First-principles data

rhombohedral Sc2NiAlO6 (R3) | PBEsol+SOC | D(E) averaged from about 0.2 eV below to about 0.2 eV above E_F: 0.421 states/eV per atom | largest single-site spin moment (m_max): 0.743 Bohr magnetons | maximum magnitude of the site-projected orbital moment: 0.055 Bohr magnetons
tetragonal Co4Pd4PtCu4 (I4/m) | PBEsol | net magnetic moment μ: 0.65 μ_B/atom
hexagonal Fe4InGaN2 (P-6m2) | BEEF-vdW | net magnetic moment μ: 0.44 μ_B/atom
PbSrPBr (R3m), +1.5% uniaxial strain along [1-100] | r2SCAN | average electron effective mass: 0.28 m_0
K3NiO2 (P42/mnm) | PBEsol | a-axis length: 6.013 Å | lattice constant c: 6.906 Å | volumetric mass density: 2.766 g cm⁻³ | mean nearest-neighbour distance: 2.212 Å | shortest O–neighbor distance in the first coordination shell: 1.745 Å | maximum distance from O to its first-shell neighbors: 1.745 Å
rhombohedral CsTcI6 (R-3m) | r2SCAN | volumetric mass density: 4.602 g cm⁻³ | mean nearest-neighbour distance: 2.900 Å | a-axis length: 7.727 Å | lattice constant c: 20.77 Å | mean distance between the I site and its first-shell neighbors: 2.699 Å
trigonal Ge2Bi2S5 (P-3m1), P-3m1 order with 14% unlike pairs | r2SCAN+rVV10 | volumetric mass density: 5.650 g cm⁻³ | mean nearest-neighbour distance: 2.649 Å | a-axis length: 3.869 Å | lattice constant c: 32.81 Å
tetragonal Ta4Al3 (I4/mmm) | PBEsol | D(E) averaged from about 0.2 eV below to about 0.2 eV above E_F: 0.688 states/eV per atom
tetragonal TaNb2Mn3 (P4/mmm) | r2SCAN | mean atomic volume: 14.2 Å^3/atom
trigonal Pb3FeNb2O9 (P-3m1) | PBEsol | mean atomic volume: 12.9 Å^3/atom
tetragonal BaLa2FeS5 (I4/mcm), no spin | revM06 | calculated direct band gap: 3.179 eV
tetragonal CuGaSiTe4 (I-4) | MACE-MPA-0 (machine-learned potential) | heat of formation: -0.21 eV atom⁻¹
V4Mn3 (R-3m) | MACE-MPA-0 (machine-learned potential) | bulk modulus: 206 GPa
orthorhombic Ba3BiAs4 (Immm), +2.25% uniaxial strain along [001] | optB88-vdW (remark: doubtful) | D(E) averaged from about 0.2 eV below to about 0.2 eV above E_F: 0.367 states/eV per atom
orthorhombic Sc4In3Se (Cmmm), on the lattice of Sc4In3Te | r2SCAN | D(E) averaged from about 0.2 eV below to about 0.2 eV above E_F: 0.675 states/eV per atom
anhydrous magnesium chloride, 2D sheet, -0.5% biaxial strain in its plane | HSE12s | calculated band gap: 7.70 eV
tetragonal Ti2Ag3 (I4/mmm), at 10 GPa | HSEsol | calculated band gap: 0.00 eV
orthorhombic CoCu2O3 (Cmmm) | PBEsol (remark: not the ground state) | net magnetic moment μ: 0.49 μ_B/atom
trigonal W2CrTe4Se2 (P3m1), spins alternating (10-10) planes | rev-vdW-DF2 | D(E) averaged from about 0.4 eV below to about 0.4 eV above E_F: 0.367 states/eV per atom | largest single-site spin moment (m_max): 1.822 Bohr magnetons
monoclinic Ag7Cu (C2/m) | r2SCAN | mean atomic volume: 16.6 Å^3/atom
cubic Ag7Ge (Fm-3m) | TPSS | calculated band gap: 0.00 eV
tetragonal BeCu2PbS4 (I-42m) | SevenNet-0 (machine-learned potential) (remark: without LO-TO splitting) | highest Γ-point phonon frequency: 523 cm⁻¹
monoclinic C5H10N2O6 (P21), at 6 GPa | rVV10 (remark: doubtful: the cell isn't fully relaxed) | lowest optical phonon frequency at Γ (imaginary shown as negative): 78.04 cm⁻¹
rhombohedral MgHgMn2Te4 (R3m) | PBEsol+DMFT (remark: not the ground state) | largest long-lived d-shell local moment in the paramagnetic state: 4.833 Bohr magnetons | maximum instantaneous local moment of a d shell: 4.851 Bohr magnetons